DFT results

crystal  symmetry  method  atomic volume [Å³/atom]
La2TbAg  No. 139  MACE-MPA-0 (machine-learned potential)  30.8
Ir4Ag3  I4/mmm  DFT (r2SCAN)  15.5
TlHgSbBr6  No. 149  DFT-PBEsol  35.1
V2MoS4Se2  No. 187  r²SCAN+rVV10  19.2